Computed values

compound	space group	case	functional	remark	surface energy σ [J/m^2]	expt.
IrRh2In4	R-3m	(10-11) surface, 7.7 Å film	optB88-vdW	doubtful: it includes the strain energy of another functional's geometry	1.38	-
Ta4CoP (101) surface	P4/mcc	film thickness 7.7 Å	r2SCAN+rVV10	doubtful: it includes the strain energy of another functional's geometry	3.01	-
Zn3S2Se (11-20) surface	P3m1	film thickness 5.8 Å	TPSS	doubtful: it includes the strain energy of another functional's geometry	0.38	-
Rb2OsCl4Br2 (101) surface	I4/mmm	film thickness 11.6 Å	LDA	doubtful: it includes the strain energy of another functional's geometry	0.14	-
SrPtPoO6 (11-20) surface	P312	film thickness 8.1 Å	r²SCAN	doubtful: the cell isn't fully relaxed	1.38	-
Ag5In2Sn2 (010) surface	P-1	film thickness 10.1 Å	optPBE-vdW	doubtful: it includes the strain energy of another functional's geometry	0.56	-
Au6CuIn2 (100) surface	P4_2/mnm	film thickness 8.8 Å	HSE	doubtful: it includes the strain energy of another functional's geometry	0.91	-
ZrNi5B2	Immm	(100) surface, 5.1 Å film	LDA	doubtful: it includes the strain energy of another functional's geometry	3.13	-
Zr2In (001) surface	C2/m	film thickness 6.9 Å	SOGGA	doubtful: it includes the strain energy of another functional's geometry	1.64	-
U2AsN2 (11-20) surface	P-3m1	film thickness 3.8 Å	r²SCAN	-	1.29	-
LaYGeSe (11-20) surface	R3m	film thickness 4.2 Å	GGA-PBEsol	-	1.05	-
ordered PbSe0.5Te0.5 (110) surface	Pmn2_1	film thickness 12.6 Å	LDA	doubtful: it includes the strain energy of another functional's geometry	0.47	-
hcp nickel (10-11) surface	P6_3/mmc	film thickness 5.6 Å	EAM (force field)	-	1.76	Ni (Fm-3m): mean surface energy = 1.94 J/m² (at melting point, in vacuum, zero creep)
SrBe2N2	I4/mcm	(101) surface, 8.9 Å film	optB86b-vdW	doubtful: it includes the strain energy of another functional's geometry	1.47	-
TaPt2Ni (100) surface	Pmmn	film thickness 6.6 Å	HSE	doubtful: it includes the strain energy of another functional's geometry	2.18	-
FeRhPdZn	F-43m	(110) surface, 8.4 Å film	HSE	doubtful: it includes the strain energy of another functional's geometry	1.62	-